According to rev-vdW-DF2, COOH on CH₂CHCHCH₂/Ru(0001) at a precoverage of 2.0 CH₂CHCHCH₂/nm² (surface cell area 1.02 nm²) (remark: this method missed its lab check on clean surfaces) has a ΔE_f (vs. H₂O(g), CH₄(g), H₂(g)) of 0.84 eV and a ΔΔE_ads vs. clean surface (positive = weaker binding) of -0.18 eV. According to HSE06 ΔSCF on r2SCAN geometries, a nearest-neighbor Vac_{O}–Ca_{Zr} pair in monoclinic ZrO₂ (charge -2, on the O site with 3 Zr at 2.05 to 2.16 Å, atom: O with 2 Zr at 1.96 to 2.07 Å and 1 Ca at 2.20 Å, 2.2 Å from the defect) (remark: such values missed their lab check) has an O 1s BE shift referenced to the same crystallographic site in the pristine host of -0.82 eV and an O 1s BE shift referenced to the mean over O sites in the pristine host of -1.07 eV. At the TASK on r2SCAN+rVV10 geometries level, 2H-MoS2 (P63/mmc) with Cl on 2.08% of the S sites (7.7×10²⁰ cm⁻³) (bulk layered crystal, periodic array of neutral dopants, at the undoped r2SCAN+rVV10 lattice, site symmetry m, no spin-orbit coupling) (remark: not checked against measurements; another form is close in energy, and other methods may prefer it; other states lie between the host-like edges; the band edge that is followed isn't the host's outermost in this method) shows a calculated doped-minus-undoped band gap difference using the host-like band edges of 0.002 eV. According to r2SCAN-D4/SMD//B3LYP-D4, HF₂⁻/NH₄⁺ etching of the Ge-H bond of GeH₃-H in water (extra explicit H2O: 3, etchant: 1 mol/L, preassociated, pathway: direct, no adduct) (remark: this method missed its lab check; ωB97M-V's barriers for Ge and SiGe are far above those from measured etch rates) has a Gibbs free energy barrier at 25 °C (largest rise from the reactants or any preceding minimum) of 114.8 kJ mol⁻¹ and a common logarithm of the transition-state theory (TST) rate per bond per second with 1 molar pre-associated etchant at 25 °C of -7.3. At the r2SCAN level, interfacial Ag in the Rh(111)/Si₃N₄(0001) coincidence interface (beta polymorph of Si₃N₄) (1 solute per 1.56 nm², 25:3 surface unit cell match, twist angle 30°, Si₃N₄ strain 2% and 2%) (remark: not checked against measurements; an idealized interface, with no sites tried inside the Si3N4) shows a solute segregation energy to the lowest-energy site from a substitutional site in bulk Rh (negative if bound) of -1.00 eV. According to rev-vdW-DF2, the band of the Si-O stretch of OH bonded to Si (mixed with the bend of OH bonded to Si; motion of the slab's own bonds; the highest in wavenumber of 3 such; one mode per cell) at the reacting site after the step O-H* + SiMe3Cl → O-SiMe3* + HCl on amorphous SiO2 with 4.1 OH per nm² (1.5 nm² cell) (remark: not checked against measurements; one small patch, and a learned potential made the glass; the product may have lower forms) has an integrated IR absorption intensity per cell, polarised along the surface normal of 0.8 km/mol. At the CCSD(T)//ωB97X-D3(BJ) level, Ni(CO)⁻ formation through loss of neutral PF₃ in DEA to gaseous Ni(CO)(PF₃) (remark: not checked against measurements; some of this molecule's thresholds have a large triples correction) shows a minimum energy thermochemically required for the reaction at 0 K of 0.93 eV. According to PBEsol ΔSCF on r2SCAN+rVV10 geometries, a C atom (in C3H9Si; bonded to 3 H and Si; one of 3 alike) of reacted SiMe3Cl (split into C3H9Si (on F) and Cl (on Al)) on AlN(0001), with three F for every four top Al atoms (coverage 1.00 per nm²) (remark: not checked against measurements; the slab has an unscreened polarization field; other products may be lower) has a C 1s core-level shift with respect to C bound to 3 H and Si in gaseous trimethylchlorosilane of -0.78 eV. According to optB88-vdW//rev-vdW-DF2, CH₃CH₂OH on CO/Ir(111) at a precoverage of 7.8 CO/nm² (surface cell area 1.03 nm²) (remark: the same calculation in rev-vdW-DF2 missed its lab check on clean surfaces; the layer rearranges into a higher form than its reference, and a lower one may exist) has an adsorption energy ΔE_ads (exothermic negative) of -0.64 eV and a ΔΔE_ads vs. clean surface (positive = weaker binding) of 0.19 eV. At the r2SCAN+rVV10 level, a Si atom (bonded to 3 H and Si; 2.1 Å above the adsorbate-free surface's top heavy atom) of intact adsorbed Si2H6 on bare β-Si3N4(0001) (coverage 0.67 per nm²) (remark: the surface is metastable, as it has a lower form; at best metastable, as a reacted form is lower) shows a shortest Si–H bond length of 1.47 Å, a d_max(Si–H) of 1.56 Å and an interatomic distance between bonded Si atoms of 2.33 Å. According to HSE06 ΔSCF, an N atom (bonded to 2 Si at 1.62 to 1.68 Å with an angle of 132°; 4.0 Å from the defect's centre; 0.4 Å into the amorphous Si3N4 from the interface) at a Si vacancy (charge 0; 2.5 Å into the Si from the interface) in a stack of Si₃N₄ film on the Si(001) substrate (remark: atoms' shifts narrowly missed their lab check; one small model of the interface; atoms move off their sites) has a N 1s core-electron binding energy shift (ΔCEBE), zeroed at the interior average of the amorphous Si₃N₄ film without the defect of -1.60 eV. According to r2SCAN+rVV10 with HSE06 band edges, the Kᵢ defect in wurtzite CdS (remark: a lower state may be missing) has a max. stable charge state q of 1 e and a lowest stable charge state q of 0.00 e. According to a mean-field microkinetic model on optB88-vdW//rev-vdW-DF2 (worse than guessing on published processes), the MoO₂I₂/B₂H₆ thermal ALD process for Mo on Mo(111) (doses: 10 Pa for 2 s then 100 Pa for 10 s, with 5 s purges) (remark: this model missed its lab check; a real surface may go on oxidising; saturation is unsure, as dense layers rebuild the surface; no growth of Mo, with solid B6O favoured; that may be false, as this functional puts deposition too far uphill; the precursor alone deposits more if its residues can form a compound) has a net Mo growth per cycle at 300 °C of 0.00 atoms/nm². At the PBEsol on HSE06 geometries level, S on O's site next to a vacancy of Ga in beta-Ga2O3 (C2/m) (charge 0, spin 1/2, on the Ga site with 4 O at a mean 1.84 Å and the O site with 3 Ga at a mean 1.87 Å, about C1 symmetry, nucleus: Ga with 3 O at 1.83 to 1.87 Å and 1 S at 2.30 Å, 2.3 Å from the atom with the most spin) (remark: a lower, rearranged state exists) shows a nuclear quadrupole coupling constant (NQCC) of gallium-69 of 36.9 MHz and a Voronoi spin population of the atom of 0.014 electrons. At the ωB97X-D3(BJ) level, a ligand-exchange intermediate for CrO₂Cl₂(g) + AlH(CH₃)₂(g) → CrH(O)₂Cl(g) + Al(CH₃)₂Cl(g) (singlet state, after bond formation but before bond cleavage) shows a d(Al–Cl) for the bond formed by the reaction of 2.22 Å and an Al–Cl Mayer BO (bond made in the reaction) of 0.71. At the r2SCAN level, a Zn atom (bonded to 5 O; 3.40 Å from the defect) at an O vacancy (charge 0; the missing O was bonded to 1 In and 2 Zn; nearest metals Zn at 1.2 Å, In at 1.8 Å, Zn at 2.5 Å, Zn at 3.3 Å and Zn at 3.3 Å) in amorphous oxide with a metal composition of In:Ga:Zn = 2:1:3 (remark: not checked against measurements; a learned potential made the glass; with the core hole its sign may differ) shows an initial-state ΔBE(Zn 1s) vs. the Zn mean in the defect-free film of -0.07 eV and an initial-state Zn 1s core-level shift (CLS) from the same atom's binding energy in the pristine structure of 0.19 eV.